Simulation summary

When Rh at an interstitial site (Rh_i) in Si-I (charge 0, spin 1/2, about C2v symmetry, nucleus: Si with 4 Si at 2.36 to 2.39 Å and 1 Rh at 2.73 Å, 2.73 Å from the atom with the most spin, mean of 4 alike) is calculated with PBEsol on HSE06 geometries (remark: not a gapped ground state in this method; sensitive to the k-mesh; rough, as it's sensitive to the k-mesh; the isotropic part lacks core polarization), the ²⁹Si Fermi contact term is -4.27 MHz and the anisotropic HF interaction constant b for ²⁹Si (defined by A∥ = a + 2b) is -2.39 MHz.